According to r²SCAN+SOC, Cs2CdSnF6 in P4/mmm has a valence spin splitting of 0.00 meV, a valence spin splitting coefficient α of 0.00 eV Å, a conduction spin splitting of 0.00 meV and a conduction spin splitting coefficient α of 0.00 eV Å.
According to r²SCAN+SOC, C6H4O2NBr in P-1 has a valence spin splitting of 0.00 meV, a valence spin splitting coefficient α of 0.00 eV Å, a conduction spin splitting of 0.00 meV and a conduction spin splitting coefficient α of 0.00 eV Å.
At the r²SCAN+SOC level, Ba2Re6S11 in R-3c shows a valence spin splitting of 0.00 meV, a valence spin splitting coefficient α of 0.00 eV Å, a conduction spin splitting of 0.00 meV and a conduction spin splitting coefficient α of 0.00 eV Å.
At the r²SCAN+SOC level, K2LiVSe4 in Fddd shows a valence spin splitting of 0.00 meV, a valence spin splitting coefficient α of 0.00 eV Å, a conduction spin splitting of 0.00 meV and a conduction spin splitting coefficient α of 0.00 eV Å.
According to r²SCAN+SOC, BaAgScTe3 in Cmcm has a valence spin splitting of 0.00 meV, a valence spin splitting coefficient α of 0.00 eV Å, a conduction spin splitting of 0.00 meV and a conduction spin splitting coefficient α of 0.00 eV Å.
According to r²SCAN+SOC, NaTlI2 in R-3m has a valence spin splitting of 0.00 meV, a valence spin splitting coefficient α of 0.00 eV Å, a conduction spin splitting of 0.00 meV and a conduction spin splitting coefficient α of 0.00 eV Å.
At the r²SCAN+SOC level, K2S2O5 in P21/m shows a valence spin splitting of 0.00 meV, a valence spin splitting coefficient α of 0.00 eV Å, a conduction spin splitting of 0.00 meV and a conduction spin splitting coefficient α of 0.00 eV Å.
According to r²SCAN+SOC, Cs2SiTe2Se in C2/m has a valence spin splitting of 0.00 meV, a valence spin splitting coefficient α of 0.00 eV Å, a conduction spin splitting of 0.00 meV and a conduction spin splitting coefficient α of 0.00 eV Å.
According to r²SCAN+SOC, CsTlSiSe3 in P-1 has a valence spin splitting of 0.00 meV, a valence spin splitting coefficient α of 0.00 eV Å, a conduction spin splitting of 0.00 meV and a conduction spin splitting coefficient α of 0.00 eV Å.
According to r²SCAN+SOC, BeSn2F6 in C2/c has a valence spin splitting of 0.00 meV, a valence spin splitting coefficient α of 0.00 eV Å, a conduction spin splitting of 0.00 meV and a conduction spin splitting coefficient α of 0.00 eV Å.
According to r²SCAN+SOC, TlAl3S5 in C2/m has a valence spin splitting of 0.00 meV, a valence spin splitting coefficient α of 0.00 eV Å, a conduction spin splitting of 0.00 meV and a conduction spin splitting coefficient α of 0.00 eV Å.
At the r²SCAN+SOC level, CdGe5Br12 in C2/m shows a valence spin splitting of 0.00 meV, a valence spin splitting coefficient α of 0.00 eV Å, a conduction spin splitting of 0.00 meV and a conduction spin splitting coefficient α of 0.00 eV Å.
At the r²SCAN+SOC level, hydrophilite (calcium chloride) shows a valence spin splitting of 0.00 meV, a valence spin splitting coefficient α of 0.00 eV Å, a conduction spin splitting of 0.00 meV and a conduction spin splitting coefficient α of 0.00 eV Å.
According to r²SCAN+SOC, IrV3O9 in C2/c has a valence spin splitting of 0.00 meV, a valence spin splitting coefficient α of 0.00 eV Å, a conduction spin splitting of 0.00 meV and a conduction spin splitting coefficient α of 0.00 eV Å.
According to r²SCAN+SOC, C40H34N4 in P-1 has a valence spin splitting of 0.00 meV, a valence spin splitting coefficient α of 0.00 eV Å, a conduction spin splitting of 0.00 meV and a conduction spin splitting coefficient α of 0.00 eV Å.
At the r²SCAN+SOC level, Li5AtCl4 in P3m1 shows a valence spin splitting of 0.00 meV, a conduction spin splitting of 2 meV and a conduction spin splitting coefficient α of 0.13 eV Å.
According to r²SCAN+SOC, CsLiCl2 in P4/nmm has a valence spin splitting of 0.00 meV, a valence spin splitting coefficient α of 0.00 eV Å, a conduction spin splitting of 0.00 meV and a conduction spin splitting coefficient α of 0.00 eV Å.
At the r²SCAN+SOC level, C20H15N3O2 in P-1 shows a valence spin splitting of 0.00 meV, a valence spin splitting coefficient α of 0.00 eV Å, a conduction spin splitting of 0.00 meV and a conduction spin splitting coefficient α of 0.00 eV Å.
According to r²SCAN+SOC, Fr3NbF8 in I-42m has a valence spin splitting of 0.00 meV and a conduction spin splitting of 0.00 meV.
At the r²SCAN+SOC level, CsCuZnSe2 in Cmme shows a valence spin splitting of 0.00 meV, a valence spin splitting coefficient α of 0.00 eV Å, a conduction spin splitting of 0.00 meV and a conduction spin splitting coefficient α of 0.00 eV Å.
At the r²SCAN+SOC level, Cu2CdGeTeS3 in Cm shows a valence spin splitting of 8 meV, a valence spin splitting coefficient α of 0.48 eV Å, a conduction spin splitting of 8 meV and a conduction spin splitting coefficient α of 0.49 eV Å.
According to r²SCAN+SOC, ZnAl2B28 in P1 has a valence spin splitting of 1 meV and a conduction spin splitting of 2 meV.
According to r²SCAN+SOC, thallium dihydrogen arsenate (TlH2AsO4) in Fdd2 has a valence spin splitting of 5 meV and a conduction spin splitting of 3 meV.
According to r²SCAN+SOC, LiBaBS3 in P21/c has a valence spin splitting of 0.00 meV, a valence spin splitting coefficient α of 0.00 eV Å, a conduction spin splitting of 0.00 meV and a conduction spin splitting coefficient α of 0.00 eV Å.
At the r²SCAN+SOC level, RbK2YV2O8 in P-3m1 shows a valence spin splitting of 0.00 meV, a valence spin splitting coefficient α of 0.00 eV Å, a conduction spin splitting of 0.00 meV and a conduction spin splitting coefficient α of 0.00 eV Å.
At the r²SCAN+SOC level, SrCaTe4 in P4/nbm shows a valence spin splitting of 0.00 meV, a valence spin splitting coefficient α of 0.00 eV Å, a conduction spin splitting of 0.00 meV and a conduction spin splitting coefficient α of 0.00 eV Å.
According to r²SCAN+SOC, CaBeB2O5 in P21/c has a valence spin splitting of 0.00 meV, a valence spin splitting coefficient α of 0.00 eV Å, a conduction spin splitting of 0.00 meV and a conduction spin splitting coefficient α of 0.00 eV Å.
At the r²SCAN+SOC level, C5H5Br5 in P21/c shows a valence spin splitting of 0.00 meV, a valence spin splitting coefficient α of 0.00 eV Å, a conduction spin splitting of 0.00 meV and a conduction spin splitting coefficient α of 0.00 eV Å.
At the r²SCAN+SOC level, CdRh2O4 in Fd-3m shows a valence spin splitting of 0.00 meV, a valence spin splitting coefficient α of 0.00 eV Å, a conduction spin splitting of 0.00 meV and a conduction spin splitting coefficient α of 0.00 eV Å.
At the r²SCAN+SOC level, AuAlBr3Cl in P1 shows a valence spin splitting of 13 meV, a conduction spin splitting of 0.00 meV and a conduction spin splitting coefficient α of 0.05 eV Å.
According to r²SCAN+SOC, SrGeO3 in R-3 has a valence spin splitting of 0.00 meV, a valence spin splitting coefficient α of 0.00 eV Å, a conduction spin splitting of 0.00 meV and a conduction spin splitting coefficient α of 0.00 eV Å.
At the r²SCAN+SOC level, CsLaTiO4 in P21/m shows a valence spin splitting of 0.00 meV, a valence spin splitting coefficient α of 0.00 eV Å, a conduction spin splitting of 0.00 meV and a conduction spin splitting coefficient α of 0.00 eV Å.